Calculated properties

monoclinic ZrO2 in P21/c, Sr on Zr's site, charge -1, spin 1/2, about C1 symmetry, nucleus: Zr with 7 O at 2.03 to 2.44 Å, 2.04 Å from the atom with the most spin | r2SCAN on HSE06 geometries (remark: this charge is never the stable one; the isotropic part lacks core polarization; in a test radical the isotropic part was over 25% off the all-electron value) | axial ⁹¹Zr hyperfine coupling b (A∥ = a + 2b): 0.71 MHz
hafnium zirconium oxide HfZrO4 in Pc, monoclinic, oxygen-site fluorine neighboring hafnium-site lanthanum, polar orthorhombic phase, Hf and Zr in alternate (001) planes, charge +1, spin 1/2, on the O site with 1 Hf and 2 Zr at a mean 2.11 Å, about C1 symmetry, nucleus: Zr with 7 O at 2.02 to 2.29 Å, 4.02 Å from the atom with the most spin | PBEsol on HSE06 geometries (remark: a lower, rearranged state exists; the isotropic part lacks core polarization) | axial ⁹¹Zr hyperfine coupling b (A∥ = a + 2b): -5.79 MHz